DFT results

monoclinic SrFeTeO<sub>6</sub>(001) surface [C2, monoclinic] by r²SCAN+rVV10 (remark: about 2.2 eV more on a face of like energy; a learned potential puts a cut that couldn't be used 0.18 J/m² lower) => χ (semilocal DFT) 2.76 eV, ionization potential (semilocal DFT) 3.61 eV
CaPr2Te4 [I-42d], (001) surface by r²SCAN+rVV10 (remark: about 0.5 eV less on a face of like energy; 4f levels left out) => χ (semilocal DFT) 3.29 eV, ionization potential (semilocal DFT) 4.69 eV
zincblende AlSb(110) surface by r²SCAN+rVV10 => χ (semilocal DFT) 3.62 eV, ionization potential (semilocal DFT) 5.06 eV; vs experiment: electron affinity = 3.65 eV (single crystal, (110) face, photoelectric threshold minus gap), ionisation energy = 5.22 eV (single crystal, (110) face, 2e+17 carriers per cm³, 300 K, p-type, photoemission threshold)
monoclinic In<sub>2</sub>Ge<sub>2</sub>O<sub>7</sub>(010) surface [P2<sub>1</sub>/c, monoclinic] by r²SCAN+rVV10 (remark: about 0.5 eV more on a face of like energy) => χ (semilocal DFT) 5.55 eV, ionization potential (semilocal DFT) 8.17 eV
AuIrSe4 [P2/m], (100) surface by r²SCAN+rVV10 => χ (semilocal DFT) 5.55 eV, ionization potential (semilocal DFT) 5.73 eV
orthorhombic Pb<sub>2</sub>ScSbO<sub>6</sub>(010) surface [Imm2, orthorhombic] by DFT-r2SCAN (remark: about 0.3 eV more on a face of like energy; the crystal distorts in a learned potential) => χ (semilocal DFT) 2.25 eV, ionization potential (semilocal DFT) 5.62 eV
Cs2HfO3 [Cmcm], (110) surface by r²SCAN+rVV10 => χ (semilocal DFT) -1.07 eV, ionization potential (semilocal DFT) 3.47 eV
orthorhombic ordered Sn<sub>0.5</sub>Ge<sub>0.5</sub>O<sub>2</sub>(110) surface [Cmmm, orthorhombic] by r²SCAN+rVV10 (remark: from the mean of two faces 0.4 eV apart; about 0.7 eV less on a face of like energy) => χ (semilocal DFT) 6.37 eV, ionization potential (semilocal DFT) 8.26 eV
monoclinic SrBiO<sub>3</sub>(100) surface [P2<sub>1</sub>/c, monoclinic] by r²SCAN+rVV10 (remark: about 0.8 eV more on a face of like energy) => χ (semilocal DFT) 3.68 eV, ionization potential (semilocal DFT) 4.39 eV
trigonal Mg<sub>2</sub>ZnAs<sub>2</sub>(11-20) surface [P3m1, trigonal] by r²SCAN+rVV10 (remark: a learned potential puts a cut that couldn't be used 0.22 J/m² lower) => χ (semilocal DFT) 3.41 eV, ionization potential (semilocal DFT) 4.37 eV
orthorhombic ZrSnO<sub>4</sub>(100) surface [Cmmm, orthorhombic] by DFT-r2SCAN => χ (semilocal DFT) 4.88 eV, ionization potential (semilocal DFT) 7.72 eV
Kurrol's salt (NaPO<sub>3</sub>) [P2<sub>1</sub>/c, monoclinic], (10-2) facet by r²SCAN+rVV10 => χ (semilocal DFT) 1.78 eV, ionization potential (semilocal DFT) 7.68 eV
orthorhombic LaYO3 [Pnma], (100) surface by r²SCAN+rVV10 => χ (semilocal DFT) 0.83 eV, ionization potential (semilocal DFT) 5.81 eV
ScAl3N4 [Cm], (10-1) surface by DFT-r2SCAN (remark: from the mean of two faces 1.8 eV apart) => χ (semilocal DFT) 1.18 eV, ionization potential (semilocal DFT) 5.46 eV
monoclinic Sr(SCN)<sub>2</sub>(100) surface [C2/c, monoclinic] by DFT-r2SCAN => χ (semilocal DFT) 2.56 eV, ionization potential (semilocal DFT) 6.81 eV
La<sub>2</sub>Sn<sub>2</sub>O<sub>7</sub> pyrochlore(110) surface by r²SCAN+rVV10 => χ (semilocal DFT) 2.50 eV, ionization potential (semilocal DFT) 6.06 eV
monoclinic As<sub>2</sub>TeSe<sub>2</sub>(100) surface [C2/m, monoclinic] by r²SCAN+rVV10 => χ (semilocal DFT) 4.39 eV, ionization potential (semilocal DFT) 4.91 eV
tetragonal BaS<sub>3</sub>(101) surface [P-42<sub>1</sub>m, tetragonal] by r²SCAN+rVV10 (remark: about 1.3 eV more on a face of like energy) => χ (semilocal DFT) 2.91 eV, ionization potential (semilocal DFT) 4.67 eV
tetragonal ordered InSb<sub>0.5</sub>P<sub>0.5</sub>(110) surface [I-42d, tetragonal] by r²SCAN+rVV10 => χ (semilocal DFT) 4.50 eV, ionization potential (semilocal DFT) 4.98 eV
tetragonal Hf<sub>3</sub>SiO<sub>8</sub>(001) surface [I-42m, tetragonal] by DFT-r2SCAN (remark: about 0.4 eV less on a face of like energy) => χ (semilocal DFT) 2.92 eV, ionization potential (semilocal DFT) 8.06 eV
monoclinic Ag<sub>2</sub>HgSnSe<sub>3</sub>S(110) surface [Cm, monoclinic] by r²SCAN+rVV10 (remark: a learned potential puts a cut that couldn't be used 0.07 J/m² lower) => χ (semilocal DFT) 5.27 eV, ionization potential (semilocal DFT) 5.36 eV
orthorhombic Mg<sub>2</sub>CdS<sub>3</sub>(010) surface [Fdd2, orthorhombic] by r²SCAN+rVV10 => χ (semilocal DFT) 3.66 eV, ionization potential (semilocal DFT) 6.73 eV
monoclinic Te<sub>2</sub>O<sub>5</sub>(001) surface [P2<sub>1</sub>, monoclinic] by r²SCAN+rVV10 => χ (semilocal DFT) 5.10 eV, ionization potential (semilocal DFT) 7.62 eV
MgBeSi2P4 [I-4], (110) surface by r²SCAN+rVV10 (remark: from the mean of two faces 0.8 eV apart) => χ (semilocal DFT) 4.17 eV, ionization potential (semilocal DFT) 5.69 eV